First-principles data

formula; space group; theory; result
AmLiFrO₃; No. 63; r2SCAN; "μ_0M 0.55 T; spin polarisation P(E_F) 100 %"
cupric fluoride (CuF₂); No. 60; r2SCAN; splitting between the top valence band and the next same-spin band 0.00 eV